{"formula": "β-Ga₂O₃ (001) contacted by Tm", "xc": "r2SCAN with HSE06 band edges", "remark": "this method failed its lab check; 4f levels left out", "Ec − EF at the interface [eV]": -0.16, "EF − Ev at the interface [eV]": 4.35}
{"formula": "Nb₂CS₂ contact to ML MoTe₂", "xc": "r2SCAN+rVV10", "unrelaxed W_sep [J/m^2]": 0.338, "interfacial spacing [angstrom]": 3.459, "work function Φ of the contact [eV]": 5.962, "shift of the vacuum level caused by the 2D overlayer [eV]": -0.872}
{"formula": "GaSb₀.₅As₀.₅–InP heterointerface on InP(110)", "xc": "HSE06 with spin–orbit coupling", "conduction band offset ΔEc (positive if lower in GaSb0.5As0.5) [eV]": -0.172, "valence band offset ΔEv (positive if lower in InP) [eV]": 0.830, "theoretical band gap Eg of GaSb0.5As0.5 [eV]": 0.726, "theoretical band gap Eg of InP [eV]": 1.384, "lab value": "the interface of GaAs0.5Sb0.5 with InP: valence band offset 0.62 eV (GaAs0.5Sb0.5's edge is the higher, approximate, type-II alignment)"}
{"formula": "crystalline Tc₃Mo/amorphous Al₂O₃ stack, with 7 O/nm² at the interface", "xc": "DFT (r2SCAN)", "remark": "a learned potential made the glass; this method failed its lab check", "effective work function [eV]": 5.284}